DFT results

With r2SCAN+rVV10, we obtain for a Cl atom (bonded to 3 Rh of the surface; one of 2 alike) of reacted WOCl4 (split into Cl2OW (on Rh) and 2 × Cl (on Rh)) on bare Rh(111) (coverage 1.01 per nm²) (remark: other products may be lower) a distance from Cl to the nearest surface Rh atom of 2.38 angstrom, a longest Cl–Rh bond length to the surface of 2.47 angstrom and a height relative to the topmost heavy atom of the surface before adsorption of 1.9 angstrom.